Computed values

Compound  Case  Functional  Remark  Result
splitting of adsorbed SiHN(C(CH₃)(NCH₃))(CH₃) into surface-bound SiH and N,N'-dimethylacetamidinate fragments on the (111) face of rhodium  Me-amd: N,N'-dimethylacetamidinate  r2SCAN+rVV10//rev-vdW-DF2  not checked against measurements; the slab's lower magnetic state isn't used  ΔE_rxn (species adsorbed separately) -0.12 eV
a 2-atom Au cluster on monolayer 1T-HfS2  unreacted with the surface  HSE06+D3(BJ)//r2SCAN+rVV10  the same calculation in r2SCAN+rVV10 missed its lab check  energy of the heaped or upright form less the flat-lying form -0.16 eV